At the r2SCAN meta-GGA level, intermetallic Pt2Ga3 in P-3m1 shows a vibrational free energy (50 K) of 23 meV/atom, a vibrational free energy (100 K) of 18 meV/atom, a vibrational free energy (200 K) of -7 meV/atom, a vibrational free energy (298 K) of -42 meV/atom, a vibrational free energy (600 K) of -196 meV/atom and a vibrational free energy (1000 K) of -460 meV/atom.
At the r²SCAN+SOC level, holes in C8H10K4O13 in C2 (remark: The holes are so heavy that they may hop rather than move in bands, which the calculation assumes) shows a Seebeck coefficient at 900 K (doping 1e+18 per cm³) of 791 μV/K, a Seebeck coefficient at 900 K (doping 1e+19 per cm³) of 593 μV/K, a Seebeck coefficient at 900 K (doping 1e+20 per cm³) of 394 μV/K and a Seebeck coefficient at 900 K (doping 1e+21 per cm³) of 195 μV/K.
According to r²SCAN and r²SCAN+rVV10, La3CuGeSe7 in P63 has a static dielectric constant of 15.5.
At the r2SCAN meta-GGA level, CuNbS3 in Pnma (remark: without LO-TO splitting) shows a highest zone-center phonon of 436 cm-1.
According to r2SCAN meta-GGA, TiGeO4 in Cmmm (at 600 K) has a cubic forces at classical thermal displacements percent of harmonic of 17, a four phonon percent of heat carrying phonons scattering of 13 and a tunnelling percent of conductivity of 10.
At the HSE06 hybrid DFT level, LiCa3OsO6 in R-3c shows an electronic permittivity of 4.16, a refractive index of 2.04, a birefringence of 0.000, a reflectance below the gap of 0.117 and an electronic polarisability of 16.3 Å³ per formula unit.
According to r2SCAN meta-GGA, BaBi2O5 in Cmcm has a formation energy of -1.58 eV/atom.
According to HSE06+SOC, electrons in the conduction band of YScW2N6 (yttrium scandium tungsten nitride) in C2/c has a Seebeck coefficient at 900 K (doping 1e+18 per cm³) of -719 μV/K, a Seebeck coefficient at 900 K (doping 1e+19 per cm³) of -521 μV/K, a Seebeck coefficient at 900 K (doping 1e+20 per cm³) of -324 μV/K and a Seebeck coefficient at 900 K (doping 1e+21 per cm³) of -140 μV/K.